First-principles data

Compound, Space group, Functional, Result
monoclinic ZnCu3Ba2F14, C2/c, r2SCAN shifted to the HSE06 gap, calculated onset above band gap 0.00 eV; onset of direct absorption at 10 per μm 2.03 eV; efficiency of an ideal solar cell 0.5 μm thick by direct absorption 14.3 %
tetragonal GaIn3Mg4Ba2, P-4m2, DFT-r2SCAN, absorption of a small sphere in water (400 to 700 nm) 18 μm²/μm³; absorption of a small sphere in water (700 to 1350 nm) 8.8 μm²/μm³
MgInMoO4, Imma, DFT-HSE06, sizes of the largest moments within atomic spheres (Mo) 1.72 μB
Nb2Fe3Sn, P63/mmc, DFT-r2SCAN, mean Bader charge (Nb) 0.76 e; mean Bader charge (Fe) -0.30 e; mean Bader charge (Sn) -0.62 e
La2Mg6Ga3, P-62m, DFT-r2SCAN, bulk modulus 48 GPa
6H-NiCsF3, P63/mmc, r2SCAN+U, formation energy -2.61 eV per atom
cubic SnDy3C, Pm-3m, DFT-r2SCAN, nearest neighbours (Dy–C) 2.44 Å; nearest neighbours (Dy–Sn) 3.44 Å
monoclinic TiK2Br4F2, C2/m, r2SCAN+rVV10, electron mass (along b) 1.3 m_e; electron mass (at 5° from [10−1]) 19 m_e
monoclinic AgCuCs4P2, C2/m, r2SCAN+SOC, r2SCAN gap with the coupling 1.07 eV
triclinic PuTlSiS4, P-1, r2SCAN+rVV10, electron density of states mass 8.1 m_e; effective density of conduction states at 300 K 5.8e+20 per cm³; distance to the next conduction band of its spin 0.03 eV; distance to the conduction bottom of the other spin 1.07 eV; hole mass 24 m_e; hole density of states mass 11 m_e
trigonal Rb3H2I, P-3m1, r2SCAN+rVV10, mean Bader charge (Rb) 0.79 e; mean Bader charge (H) -0.78 e; mean Bader charge (I) -0.81 e
rhombohedral LiTlC2O6, R-3, r2SCAN shifted to the HSE06 gap, refractive index at long wavelengths 1.88; electronic permittivity 3.53; refractive index at 589 nm 1.93; birefringence at long wavelengths 0.267; birefringence at 589 nm 0.295; Abbe number 23